According to rev-vdW-DF2//r2SCAN+rVV10, the reaction O-H* + Ru(PhEt)(Et-chd) → O-Ru(Et-chd)(PhEt·H)* (Ru(PhEt)(Et-chd) = (1-ethyl-1,4-cyclohexadiene)(ethylbenzene)ruthenium) on native copper oxide modeled as Cu₂O(100) with 5.6 bridging OH nm⁻² (1.43 nm² supercell) (remark: r2SCAN+rVV10 missed its lab check on barriers; a lower path may exist) has a transition-state energy (relative to the separated reactants) of 0.75 eV.